Calculated properties

* β-diniobium carbide: r²SCAN+rVV10 formation energy -0.58 eV per atom [expt.: Nb2C (β): formation enthalpy = -195 kJ/mol (298.15 K)]
* RbK2GdV2O8 (P-3m1): DFT-r2SCAN formation energy -2.78 eV per atom
* LiMn3Co3P4 (P-6m2): DFT (LDA) formation energy -0.73 eV per atom
* CrV2O7 (C2): DFT-r2SCAN formation energy -2.34 eV per atom
* Ba2ThSe6 (I41/amd), no spin: r²SCAN+rVV10 formation energy -1.79 eV per atom
* lithium hydrogen sulfate (P1): r²SCAN+rVV10 formation energy -1.63 eV per atom [expt.: LiHSO4 (P21/c): formation enthalpy = -1143 kJ/mol]
* LiSc2Ag (P4/nmm): DFT-PBE formation energy -0.13 eV per atom
* ThAsTe (I4/mmm): DFT-PBE formation energy -1.19 eV per atom
* BeAlBO4 (Pc): DFT-HSE06 formation energy -2.81 eV per atom
* CuMgGeO4 (Imma): DFT-r2SCAN formation energy -1.85 eV per atom
* K3BSe3 (P21/m): r²SCAN+rVV10 formation energy -1.07 eV per atom
* Cs4Ag2F13 (P4/mmm): DFT-r2SCAN formation energy -1.90 eV per atom
* SrLu2HfO6 (P2_1): DFT-r2SCAN formation energy -3.65 eV per atom
* lithium borohydride (I-4): DFT-r2SCAN formation energy -0.35 eV per atom [expt.: LiBH4 (Pnma): formation enthalpy = -45.9 kcal/mol (298.15 K)]
* LiMgPdAs (P4/nmm), no spin: DFT-r2SCAN formation energy -0.54 eV per atom
* nickel trifluoride (P-1): r²SCAN+U formation energy -1.84 eV per atom
* Y4MgSe3S4 (Cm): DFT-r2SCAN formation energy -2.14 eV per atom
* Ta3Os (Fm-3m): DFT-r2SCAN formation energy -0.31 eV per atom
* potassium permanganate (Pnma): DFT-r2SCAN formation energy -1.56 eV per atom [expt.: formation enthalpy = -837.2 kJ/mol (298.15 K)]
* Gd2CuAuGe2 (Pmn2_1): DFT-r2SCAN formation energy -0.79 eV per atom
* Li2VO3Cl (P2_1/m): r²SCAN+rVV10 formation energy -2.40 eV per atom
* LiTe (P4_2/mnm), no spin: r²SCAN+rVV10 formation energy -0.80 eV per atom
* NaBrO4 (I4_1/a): DFT-r2SCAN formation energy -0.33 eV per atom
* BaCaAl4O8 (Imm2): DFT-r2SCAN formation energy -3.34 eV per atom